DFT results

Task: estimate the r2SCAN meta-GGA result for cerium platinum aluminum germanide (CePtAl4Ge2) (R-3m, no. 166).
Answer: maximum spin moment within an atomic sphere 1.01 Bohr magnetons

Q: What does r2SCAN meta-GGA give for magnesium gallium oxide (MgGa2O4) (P4122, no. 91)?
A: The Ga 4s PDOS per atom integrated over occupied states is 0.5, the Ga 4s-band center vs. VBM (occupied states) is -5.38 eV, the Ga 4p PDOS per atom integrated over occupied states is 0.8, the Ga 4p-band center vs. VBM (occupied states) is -3.24 eV, the O 2p PDOS per atom integrated over occupied states is 5.1 and the O 2p-band center vs. VBM (occupied states) is -2.02 eV.